Calculated properties

Calculations on Ag1 Zn5 (F-43m) with hybrid DFT (HSE06) yield a volume of 15.5 Å3/atom.